surface step H₂* + Cl* → HCl* + H* over Co/Si-terminated CoSi(100) by RPBE//rev-vdW-DF2 (remark: no saddle was found on the path) → energy barrier of the proposed pathway from the isolated adsorbed reactants 1.13 eV
Ca-doped antipolar orthorhombic Pbca ZrO₂ with 3.12% Ca on the cation sites and 1.56% charge-compensating O vacancies on the O sites, clamped to the polar phase's (111) plane at +2% biaxial strain, in its own lowest orientation, one quasi-random Zr31CaO63 cell by r²SCAN+rVV10 (remark: not checked against measurements) → relative energy (polar Pca2_1 film = 0) 0.0 meV per formula unit
non-crystalline SiO₂ with 4.1 surface OH groups per square nanometer, reaction [C6H4N3]* + MoO2Cl2 → Cl* + [C6H4N3]MoO2Cl at a full inhibitor layer of benzotriazole (bound by benzotriazole + OH* → C6H4N3* + H2O; 2.1 per nm²), 1.45 nm² cell by ωB97M-V//r²SCAN+rVV10 (remark: not checked against measurements; an unconfirmed saddle; one patch of a glass that a learned potential made; the slab has a lower form) → saddle-point energy relative to the isolated reactants 0.20 eV, energy barrier with respect to the adsorbed state 1.24 eV
O at an interstitial site in low-density amorphous InGaZnO₄, ρ = 4.75 g cm⁻³, at a site where it rests at charge 0 as a peroxide ion, with O bonded to In at 2.17 Å, In at 2.25 Å, and O bonded to Zn at 2.09 Å, In at 2.16 Å by HISS (remark: a learned potential made the glass; not checked against measurements, and a related check on crystals missed; one site in one model; includes a lasting rearrangement of the glass) → (0/-2) thermodynamic transition level below the conduction band edge 1.32 eV, (0/-2) thermodynamic transition level above the valence band edge 2.32 eV
C₂H₂* → 2 CH* on Si/Ti-terminated Ti₅Si₃(0001) by harmonic transition-state theory on RPBE//rev-vdW-DF2 (remark: the program warned about an electronic state; the saddle has no imaginary mode on a rigid slab; its magnetic state may differ from rev-vdW-DF2's; the barrier may be too low, as DFT didn't follow the whole path) → log10 of the backward rate constant in site⁻¹ s⁻¹ at 300 °C and unit coverages 0.7
non-crystalline In–Ga–Zn oxide with [In]:[Ga]:[Zn] = 1:1:4, O atom (of a hydroxyl; neighbours Zn at 2.00 Å (which has 4 O), Zn at 2.03 Å (4 O), Zn at 2.08 Å (6 O); H at 1.002 Å; 1.0 Å from the defect) at interstitial H (charge +1; as a hydroxyl; nearest metals Zn at 2.4 Å, Zn at 2.4 Å, Zn at 2.5 Å, Zn at 2.7 Å and Zn at 2.8 Å) by r2SCAN (remark: such values missed their lab check; a learned potential made the glass) → ¹⁷O quadrupolar coupling constant C_Q -4.52 MHz, η (EFG) 0.33
wurtzite-structure GaN with 41.7% of its cation sites occupied by In, stress-free, one quasi-random Ga28In20N48 cell, single domain by r2SCAN (remark: the same calculation in r2SCAN+rVV10 missed its lab check) → piezoelectric tensor component d33 4.4 pm/V, piezoelectric tensor component d31 -2.2 pm/V, piezoelectric tensor component d15 -4.7 pm/V, effective piezoelectric coefficient d33,f of a clamped film along c 3.05 pm/V
C-doped GaAs (F-43m, 6.25% of As sites substituted, 1.4×10²¹ cm⁻³), periodic array of neutral dopants, at the undoped r2SCAN lattice, no spin-orbit coupling by r2SCAN (remark: not checked against measurements) → energy of the L valley above the CBM (undoped) 0.411 eV, L-valley energy shift with respect to the CB edge due to doping 0.188 eV